{"compound": "Br6 Ca2 Pb1", "space_group": "C2/m", "system": "2D sheet, 2-layer", "method": "r2SCAN+D3(BJ)", "ionization potential [eV]": 7.26}
{"compound": "Hf1 S1 Se1", "space_group": "C2/m", "method": "mTASK", "electron band mass [mₑ]": 0.61}
{"compound": "Au3 Pt1", "space_group": "Pmm2", "method": "OFR2", "density of states within about 0.4 eV of the Fermi energy [states/eV per atom]": 0.443}
{"compound": "Ge4 Ir1", "space_group": "P3121", "system": "Cr incorporated on the Ge sublattice (site 1 of 3), 1 out of 24", "method": "HSE06", "remark": "doubtful: it includes the strain energy of another functional's geometry", "substitution energy [eV]": 0.14}
{"compound": "ZrV2", "space_group": "P63/mmc", "method": "r2SCAN+D3(BJ)+SOC", "density of states within about 0.4 eV of the Fermi energy [states/eV per atom]": 1.568}
{"compound": "Co2 Ge2 V1", "space_group": "I4/mmm", "method": "MS-PBEl", "net magnetization [μ_B/atom]": 0.52}
{"compound": "Ga2 Mn1 Zn1", "space_group": "P4/mmm", "system": "Mg incorporated on the Mn sublattice, 1 out of 8", "method": "PBEsol", "density of states within about 0.4 eV of the Fermi energy [states/eV per atom]": 0.337, "spin polarisation near the Fermi level [%]": -0.12, "total spin magnetic moment of the cell [Bohr magnetons]": 3.705, "highest spin moment of any atom [Bohr magnetons]": 3.098}
{"compound": "Nb1 Ru1 Ti1 W1", "space_group": "Pmmm", "system": "neutral Nb-on-Ru antisite, 32-atom host supercell", "method": "LDA", "density of states within about 0.4 eV of the Fermi energy [states/eV per atom]": 0.698}